Computed values

## SiO2 on Si0.75Ge0.25(001) strained to Si, Si dangling bond (backed by two Si and one Ge, a centre of the Pb family) near the interface, 0.9 Å into the Si0.75Ge0.25 from interface 1, total charge 0, reaction: Si-H + HF → Si-F + H2
HSE06 + transition-state theory with a kT/h prefactor results
remark: one path at one site in one model; the products have a lower arrangement; not checked against measurements
log10 of the zero-point-corrected reverse rate per second (at 125 °C): -11.6
log10 of the zero-point-corrected reverse rate per second (at 400 °C): -1.4

## gaseous Si(OH)4, name: tetrahydroxysilane
CCSD(T)//ωB97X-D3(BJ) results
remark: not checked against measurements
vertical ionization energy: 12.19 eV
adiabatic ionization energy: 11.19 eV

## aqueous complexation reaction [Fe(H<sub>2</sub>O)<sub>6</sub>]2+ + C<sub>3</sub>H<sub>4</sub>N<sub>2</sub> = [Fe(C<sub>3</sub>H<sub>4</sub>N<sub>2</sub>)(H<sub>2</sub>O)<sub>5</sub>]2+ + H<sub>2</sub>O, ligand, in any protonation state: imidazole
PBE0-D3(BJ)/SMD//B3LYP-D4 with 12 explicit outer waters results
remark: the same calculation in ωB97M-V/SMD missed its lab check; the method's mean absolute error on like measurements is 2.2 log units
log10 of the binding constant at 25 °C: 3.9

## gaseous ZrBr3, 10 Pa in a N<sub>2</sub> background of 100 Pa
unimolecular rate theory on CCSD(T)//PBE0-D3(BJ) results
remark: the same calculation in ωB97M-V missed its lab check on main-group rates; a ground state's spin is unsure
log10 of an upper bound on the total one-step unimolecular decomposition rate in s⁻¹ (100 °C): -47.3
log10 of an upper bound on the total one-step unimolecular decomposition rate in s⁻¹ (200 °C): -34.6
log10 of an upper bound on the total one-step unimolecular decomposition rate in s⁻¹ (300 °C): -26.4
log10 of an upper bound on the total one-step unimolecular decomposition rate in s⁻¹ (400 °C): -20.7

## gaseous GaMe2(CH2tBu), name: dimethyl(neopentyl)gallium
ωB97M-V//ωB97X-D3(BJ) results
vertical ionization energy: 9.01 eV

## calcium monosilicide (CaSi) (space group Cmcm, No. 63), Ca on Si's site paired with one Si vacancy
r2SCAN + transition-state theory with r2SCAN vibrations results
remark: this method missed its lab check on diffusion in compounds; uses lower magnetic states in which it wasn't relaxed
log10 of the defect's own diffusion coefficient in cm²/s at 300 °C (along c): -16.5

## bare W(110), reaction [C4H10O3P]H* + Hf(MeCp)2Me(OMe) → [C4H10O3P]Hf(MeCp)2(OMe)* + CH4 (Hf(MeCp)2Me(OMe) = methoxo(methyl)bis(methylcyclopentadienyl)hafnium) at a full inhibitor layer of butylphosphonic acid (bound by BuPO3H2 → PC4H10O3* + ½ H2; 5.4 per nm²), 1.48 nm² cell
optB88-vdW//r2SCAN+rVV10 results
remark: not checked against measurements; from a constrained structure, not a true saddle
transition-state energy (relative to the separated reactants): 4.44 eV
activation barrier (from the adsorbed state): 5.26 eV

## Mo(CO)<sub>2</sub>* → Mo(CO)* + CO* on Mo(321) precovered with 10.8 N atoms/nm², supercell area of 1.11 nm²
rev-vdW-DF2 results
remark: this method puts whole depositions too far uphill; the surface itself rearranges; the layer rearranges into a higher form than its reference, and a lower one may exist; the layer rearranges into a lower form than its reference; the layer has a lower arrangement that the search missed; the search may have missed a lower arrangement of the layer
reaction energy (each species adsorbed separately): -0.60 eV

## HfZrO4 (space group Pc), Al on Hf's site next to a vacancy of O, an ordered alloy, in its lowest form at each charge
DFT-HSE06 results
remark: the supercell may bias an open shell's anisotropy; its two charges lie on unlike sites or axes; not checked against measurements
transition level above the valence band top at a hydrostatic volume change of -1.5% (+1/0): 4.005 eV
transition level above the valence band top at a hydrostatic volume change of +1.5% (+1/0): 4.289 eV
transition level above the valence band top at -2% biaxial strain in the (001) plane (+1/0): 4.056 eV
transition level above the valence band top at +2% biaxial strain in the (001) plane (+1/0): 4.284 eV
transition level above the valence band top at -1% strain under uniaxial stress along [100] (+1/0): 4.120 eV
transition level above the valence band top at +1% strain under uniaxial stress along [100] (+1/0): 4.172 eV

## bare (100) face of TiN, C atom (bonded to 2 H, C and Ru; one of 2 alike) of intact adsorbed tricarbonyl(2,3-dimethylbutadiene)ruthenium, coverage = 0.86/nm2
r2SCAN+rVV10 results
bond length C-H: 1.08 Å
bond length C-C: 1.43 Å
bond length C-Ru: 2.24 Å
height above the adsorbate-free surface's top heavy atom: 4.9 Å

## the aqueous equilibrium [SeO2(OH)]⁻ ⇌ [SeO3]²⁻ + H⁺
PBE0-D3(BJ)/SMD//B3LYP-D4 with no outer waters and a literature proton hydration energy results
remark: the same calculation in ωB97M-V/SMD missed its lab check; the method's mean absolute error on like measurements is 4.1 log units
pKa at 25 °C: 16.9

## thermal RuSi ALD with Ru<sub>3</sub>(CO)<sub>12</sub> in the first half-cycle and SiH<sub>3</sub>CH<sub>3</sub> in the second on the Ru/Si-terminated RuSi(110) substrate (CsCl structure type), doses: 10 Pa for 2 s then 100 Pa for 10 s, with 5 s purges
a mean-field microkinetic model on RPBE//rev-vdW-DF2 (worse than guessing on published processes) results
remark: this model missed its lab check; growth from the precursor alone may be false; the model has no sink for the precursor's carbon, so any that stays limits growth; saturation is unsure, as dense layers rebuild the surface; unlimited, CVD-like growth from an endless supply of gas, off the film's composition, with solid C favoured
net Ru growth per cycle (100 °C): 12 atoms/nm²
net Si growth per cycle (100 °C): 0.00 atoms/nm²
net Ru growth per cycle (200 °C): 5400 atoms/nm²
net Si growth per cycle (200 °C): 0.064 atoms/nm²
net Ru growth per cycle (300 °C): 150000 atoms/nm²
net Si growth per cycle (300 °C): 2.6 atoms/nm²

## copper (Cu) (space group Fm-3m, No. 225), randomly placed Ru atoms on Cu sites, 2.9 defects per 100 lattice sites
LDA on PBEsol geometries results
density of states at the Fermi level: 0.33 states/(eV atom)

## charge-compensated Fe-doped tetragonal HfO<sub>2</sub> (P42/nmc) with Fe on 6.25% of cation sites and vacancies on 1.56% of O sites, fully relaxed Hf<sub>30</sub>Fe<sub>2</sub>O<sub>63</sub> supercell, one special quasi-random structure
HSE06 on r2SCAN+rVV10 geometries results
remark: the same calculation in r2SCAN+rVV10 missed its lab check; the tetragonal cell is distorted, and is tetragonal only on average
energy relative to the polar Pca21 phase: 26.1 meV per formula unit

## a single Ru adatom on one layer of pseudomorphic Rh on Ir(111)
r2SCAN+rVV10 results
remark: the added element's arrangement is assumed
distance to the nearest Rh atom (at its lowest site): 2.45 Å
height above the clean surface's outermost atom (at its lowest site): 1.86 Å
Bader charge (at its lowest site): 0.25 e
magnitude of its Hirshfeld spin moment (at its lowest site): 2.58 μB

## gaseous Mg(OH)(OiPr), name: hydroxo(isopropoxo)magnesium
B2GP-PLYP-D3(BJ)//ωB97X-D3(BJ) results
remark: not checked against measurements
vertical ionization energy: 9.52 eV
adiabatic ionization energy: 8.99 eV
adiabatic electron affinity: 0.35 eV
anion vertical detachment energy: 1.15 eV